InAl2AsSb2 (Cm), (010) surface, 8.7 Å film / revTPSS (remark: doubtful: it includes the strain energy of another functional's geometry) / surface energy: 0.5 J/m^2
Nb2CrMnP2(100) slab (No. 31), 5.3 Å thick layer / DFT (PBEsol) / surface energy: 2.8 J/m^2
HfTaC2 (R-3m), (11-20) surface, 8.0 Å film / PET-OMAD-S (machine-learned potential) / surface energy: 3.7 J/m^2
TiTa2Nb2N5(100) slab (No. 12), 13.9 Å thick layer / DFT (PBEsol) / surface energy: 1.9 J/m^2
YSc2InN4(100) slab (No. 119), 11.6 Å thick layer / DFT (PBEsol) / surface energy: 1.1 J/m^2
Nb5Sb4(001) slab (No. 87), 3.6 Å thick layer / DFT (PBEsol) (remark: doubtful: it includes the strain energy of another functional's geometry) / surface energy: 1.7 J/m^2
LiAgF2(10-10) slab (No. 166), 5.1 Å thick layer / PET-MAD-S 1.6 (machine-learned potential) / surface energy: 0.5 J/m^2
Ag2TaNbO6(11-20) slab (No. 148), 10.9 Å thick layer / DFT-LDA (remark: doubtful: it includes the strain energy of another functional's geometry) / surface energy: 1.2 J/m^2
face-centered cubic cobalt metal(001) slab, 7.0 Å thick layer / DFT (PBE) / surface energy: 2.5 J/m^2; vs expt.: Co (Fm-3m): mean surface energy 2.282 J/m² (high temperature, near melting point)
In2O3 (Pbcn), (100) surface, 4.0 Å film / MACE-MPA-0+D3(BJ) (machine-learned potential) / surface energy: 1.4 J/m^2
osmium (Os) (No. 194), (10-10) face, 9.4 Å thick layer / DFT (PBEsol) / surface energy: 3.9 J/m^2
wurtzite cadmium(II) sulfide(11-20) slab, 6.2 Å thick layer / DFT (PBEsol) / surface energy: 0.4 J/m^2
Ga2NAs(11-20) slab (No. 160), 7.2 Å thick layer / DFT (PBEsol) / surface energy: 0.3 J/m^2
Cu3In2AlO6 (C2/m), (010) surface, 9.6 Å film / DFT (PBE) / surface energy: 0.9 J/m^2
Ta3Ga2(100) slab (No. 127), 3.4 Å thick layer / PET-OMAD-S (machine-learned potential) / surface energy: 2.7 J/m^2
MoNi3(100) slab (No. 59), 4.1 Å thick layer / PW91 (remark: doubtful: it includes the strain energy of another functional's geometry) / surface energy: 2.1 J/m^2